At the HSE12 level, Ni3Pb (space group Pm-3m) (remark: doubtful: the average over energy may be far from the value at the Fermi level itself, and can even change the other way) shows a density of states within about 0.4 eV of the Fermi level of 0.438 states/eV per atom.
At the LDA level, Sb substituting for Bi (site 2 of 2) in SrBi2ZrO6 (space group R3) (1 in 8) shows a calculated widest gap near the Fermi level of 3.005 eV and a calculated gap between filled and empty levels of 3.005 eV.
At the GGA-PBEsol level, Cd4As7P (space group P1) (remark: doubtful) shows a hole mass (harmonic mean over directions) of 0.576 m_e.
At the rMGGAC level, NbSiSe (space group P4/nmm, tetragonal) shows a density of states within about 0.4 eV of the Fermi level of 0.381 states/eV per atom.
At the GGA-PBEsol level, substitutional Zn on the Ag site (ZnAg) in AgFe2S3 (space group Cmce, orthorhombic) (on 1 of 4 sublattice sites) shows a density of states within about 0.4 eV of the Fermi level of 0.727 states/eV per atom.
At the LDA level, the (100) surface of TiCuGeSi (space group P4/nmm) (7.2 Å film) shows a work function of 4.61 eV.
At the HSE level, a (10-10)-oriented PtCo surface (space group P-3m1, trigonal) (4.6 Å thick film) (remark: doubtful: the cells may differ in a second way, such as a distortion that only some of them made, so their differences needn't come from the stated change) shows a density of states within about 0.2 eV of the Fermi level of 0.315 states/eV per atom, a spin polarisation near the Fermi level of -11.77 % and a largest spin moment on one atom of 2.243 μB.
According to GGA-PBEsol, Y substituting for In in In2Si2O7 (space group C2/m) (1 in 8) has a calculated widest gap near the Fermi level of 3.018 eV and a calculated gap between filled and empty levels of 3.018 eV.
At the r²SCAN level, Y substituting for Ca in CaO2 (space group C2/c) (12.5% Y) shows a net spin moment of the cell of 1 μB and a largest spin moment on one atom of 0.228 μB.
At the r²SCAN level, ZnBa2H6 (space group Fmmm, orthorhombic) shows a volume of 13.7 Å³/atom.
According to OFR2, a (100)-oriented AlGaHf surface (space group P4/nmm, tetragonal) (9.6 Å thick film) has a density of states within about 0.2 eV of the Fermi level of 0.585 states/eV per atom.
According to HSE03, Ni2CoW (space group I4/mmm, tetragonal) has a calculated band gap of 0.00 eV.